DFT results

With r²SCAN, we obtain for Zr2NiAl3 (R-3m) an elastic tensor component C11 of 253 GPa, an elastic tensor component C12 of 68.1 GPa, an elastic tensor component C13 of 69.9 GPa, an elastic tensor component C33 of 259 GPa, an elastic tensor component C44 of 98.6 GPa and an elastic tensor component C14 of -4.0 GPa. Calculations on MgTi2 (I4/mmm) with r²SCAN yield an ε2^inter(3 eV) of 12 and an ε2^inter(5 eV) of 6.3. With r²SCAN, we obtain for Ba2CmO4 (Pbam) an electron density-of-states effective mass of 4.0 m₀, an effective density of states in the conduction band at room temperature of 2e+20 cm⁻³, an energy difference from the first conduction band to the next with the same spin of 0.11 eV, a hole effective mass mh* of 4.3 m₀, a hole density-of-states effective mass of 8.2 m₀ and a 300 K effective density of valence-band states NV of 5.9e+20 cm⁻³. With r2SCAN+rVV10, we obtain for Cs6Au2Br3Cl (C2/m) a dNN(Cs–Cl) of 3.50 angstrom, a dNN(Cs–Au) of 3.57 angstrom and a dNN(Cs–Br) of 3.58 angstrom. Calculations on BaSr2AgCl8 (P-1) with HSE06 yield a largest magnitude of the magnetisation integrated over one Ag-centred atomic sphere of 0.41 μ_B and a largest magnitude of the magnetisation integrated over one Cl-centred atomic sphere of 0.13 μ_B. With r²SCAN, we obtain for YPdGe2 (Immm) an ε2^inter(0.5 eV) of 47, an ε2^inter(0.75 eV) of 31, an ε2^inter(1 eV) of 21, an ε2^inter(1.25 eV) of 24, an ε2^inter(1.5 eV) of 24 and an ε2^inter(2 eV) of 20. With r²SCAN, we obtain for Sc4Ge2O (I4/mmm) a ⟨ε2^inter⟩ (800–2500 nm) of 18. Calculations on the 99Ru Mössbauer resonance in Ru2TaGe (I4/mmm) with r²SCAN yield an isomeric shift of ruthenium referred to Ru metal of -0.40 mm/s, a Mössbauer quadrupole coupling of ruthenium of 0.26 mm/s, an EFG tensor eigenvalue Vzz for Ru of 3.40 ×10²¹ V/m² and an EFG asymmetry (Ru) of 0.00. With r2SCAN+rVV10 shifted to the HSE06 gap, we obtain for C13H12Cl2N2OZn (P-1) a long-wavelength index of refraction of 1.86, a high-frequency dielectric constant of 3.47, a real part of the complex refractive index at 589 nm of 2.00, an optical anisotropy Δn in the long-wavelength limit of 0.578, a birefringence (λ = 589 nm) of 0.843 and a direct absorption onset at α = 1 μm⁻¹ of 2.94 eV. With r²SCAN, we obtain for CaCu4Ag (F-43m) an avg. Bader charge (Ca) of 1.35 e, an avg. Bader charge (Cu) of -0.25 e and an avg. Bader charge (Ag) of -0.33 e. Calculations on Fr2RbYbCl6 (Fm-3m) with r2SCAN+rVV10 yield a formation energy relative to the convex hull of 17 meV atom⁻¹, a volumetric mass density of 4.27 g/cm^3 and a formation energy per atom including spin-orbit coupling of -2.404 eV/atom. With HSE06, we obtain for Sm2DyErN4 (P2/m) (remark: 4f levels left out) a computed minimum vertical gap between the valence and conduction bands of 0.73 eV.